First-principles data

Within GGA-PBEsol, a (1 1 0)-oriented surface of orthorhombic MgLaNiAl in Cmc2₁, #36 (film thickness 7.9 Å) is found to have a DOS within ~0.2 eV of EF of 0.728 states/eV per atom.